YTiBr2Cl4 in No. 1
functional: DFT-LDA
remark: doubtful: it includes the strain energy of another functional's geometry
heat of formation: -2.01 eV per atom